Computed values

Mg₃Hf₅N₈ (R3̄m, no. 166) was studied in r2SCAN, where its volume equals 11 Å³/atom.
Ag₃Au₃In (Ama2, no. 40) was studied in r2SCAN, where its net moment equals 0.0 μB/atom.
SrCeV₂O₈ (P2₁/c, no. 14) was studied in r²SCAN+U, where its computed least direct gap equals 1.56 eV.
Within r²SCAN+U, BaPbFeNbO₆ (Aem2, no. 39) is found to have a net moment of 0.0 μB/atom.
Within r2SCAN, the (210) face of Ca₃AlO (Pm3̄m, no. 221) is found to have a surface energy of 0.9 J/m2.
Within HSE06, KCa₃GaAl₂Ge₃O₁₄ (Cm, no. 8) is found to have a computed band gap of 5.3 eV.
Within r²SCAN+rVV10, 1T-platinum disulphide is found to have a bulk modulus of 50 GPa.
Within r2SCAN, Mg₄ThS₆ (Cmcm, no. 63) (temperature: 300) is found to have a lattice thermal conductivity in its best direction at 300 K by the Boltzmann equation in r2SCAN of 3.81 W/(m K), a mean lattice thermal conductivity with one isotope of each element at 300 K by the Boltzmann equation in r2SCAN of 2.50 W/(m K), a share of the heat-carrying phonons' scattering that is by four-phonon collisions at 300 K by the Boltzmann equation in r2SCAN of 12.0 %, a free path beyond which half of the heat is carried at 300 K by the Boltzmann equation in r2SCAN of 8.6 nm, a lattice thermal conductivity along a at 300 K by the Boltzmann equation in r2SCAN of 3.81 W/(m K) and a lattice thermal conductivity along b at 300 K by the Boltzmann equation in r2SCAN of 1.75 W/(m K).
Within r2SCAN, Ta2WMoN2 (P4mm) is found to have a bulk modulus of 332 GPa.
Ti₃Ta₂N₄ (P3̄m1, no. 164) was studied in r2SCAN, where its energy of formation equals -1.6 eV/atom.
Zn₂PtO₄ (Imma, no. 74) was studied in HSE06, where its computed least direct gap equals 2.75 eV and its computed band gap with spin-orbit coupling equals 2.45 eV.
Within r²SCAN+rVV10, Cs₃NaAg₂Si₃Te₉ (P2₁3, no. 198) is found to have a density of 4.47 g/cm³, an energy above competing phases of 66 meV/atom and a cohesive energy of 3.12 eV/atom.
Within r2SCAN, K₆MgBr₆Cl₂ (Fm3̄m, no. 225) is found to have an energy of formation of -2.0 eV/atom.
The (110) surface of Mg2RhIrIn2 (P42/nnm) was studied in LDA, where its work function equals 3.9 eV.
Ag2MgGeTe4 (I-4) was studied in r²SCAN+rVV10, where its net moment equals 0.0 μB/atom.
KCaWReO₈ (I4₁/a, no. 88) was studied in r2SCAN, where its density equals 5.35 g/cm³, its energy above competing phases equals 38 meV/atom and its cohesive energy equals 5.86 eV/atom.
Zr₅Cu₄ (I4/mmm, no. 139) was studied in r2SCAN, where its density equals 7.27 g/cm³, its energy above competing phases equals 39 meV/atom, its cohesive energy equals 5.01 eV/atom and its states at Fermi level equals 0.59 per eV per atom.
La₂NiS (Cmcm, no. 63) was studied in r2SCAN, where its shear modulus equals 23 GPa and its Young's modulus equals 61 GPa.
Within r2SCAN, the (0001) face of LiMg₂Nb₃B₁₂ (P6/mmm, no. 191) is found to have a work function of 3.2 eV.
Within HSE06, on the structure from r²SCAN, calcium dioxide (C2/c, no. 15) is found to have an electronic permittivity in HSE06 of 2.98.
SmHgW₂O₈ (P1̄, no. 2) was studied in r2SCAN, where its bulk modulus equals 44 GPa.
Co₃GeSi₅ (P4/nmm, no. 129) was studied in r2SCAN, where its energy of formation equals -0.3 eV/atom.
Within r2SCAN, Ba3Au2Al2O5 (I213) is found to have a shear modulus of 36 GPa and a Young's modulus of 93 GPa.
LiAlSiS₄ (Pc, no. 7) was studied in r²SCAN+rVV10, where its shear modulus equals 18 GPa and its Young's modulus equals 47 GPa.
Within r²SCAN+rVV10, Sb₂O₃F₃ (R32, no. 155) is found to have a density of 5.18 g/cm³, an energy above competing phases of 155 meV/atom, a cohesive energy of 3.92 eV/atom and a states at Fermi level of 0.13 per eV per atom.
The (100) face of Co₈Sn (I4/mmm, no. 139) was studied in r2SCAN, where its surface energy equals 2.0 J/m2.
PtBr2 (Pnnm) was studied in HSE06, where its computed least direct gap equals 2.87 eV.
Within r2SCAN, Cd4GeTeS5 (Cc) is found to have an energy of formation of -0.7 eV/atom.
RaGe₂Te₅ (Fd3̄m, no. 227) was studied in r²SCAN+rVV10, harmonic, where its lowest optical phonon at Γ (negative if imaginary) by r2SCAN equals -20 cm⁻¹, its highest phonon at Γ without the LO shift by r2SCAN equals 254 cm⁻¹, its most imaginary phonon (negative, or 0 if there is none) by r2SCAN equals -20 cm⁻¹ and its top of the phonon spectrum by r2SCAN equals 255 cm⁻¹.
Within r²SCAN+rVV10, Cs2Ag2Cu2TaVTe8 (P21) (temperature: 300) is found to have a lattice thermal conductivity along c at 300 K by the Boltzmann equation in r2SCAN of 0.42 W/(m K).
Within Boltzmann equation in PET-MAD, on a structure that the potential relaxed and DFT didn't, RbAgCaTe₂ (Cmc2₁, no. 36) (temperature: 300) is found to have a share of the lattice thermal conductivity that is tunnelling between modes at 300 K by the Boltzmann equation in a learned potential of 18.24 %, a share of the heat-carrying phonons' scattering that is by four-phonon collisions at 300 K by the Boltzmann equation in a learned potential of 14.0 %, a free path beyond which half of the heat is carried at 300 K by the Boltzmann equation in a learned potential of 10.1 nm, a lattice thermal conductivity along a at 300 K by the Boltzmann equation in a learned potential of 0.69 W/(m K), a lattice thermal conductivity along b at 300 K by the Boltzmann equation in a learned potential of 0.37 W/(m K) and a lattice thermal conductivity along c at 300 K by the Boltzmann equation in a learned potential of 0.56 W/(m K).
Within r2SCAN, CrNiAl2 (P4/mmm) is found to have an energy of formation of -0.4 eV/atom.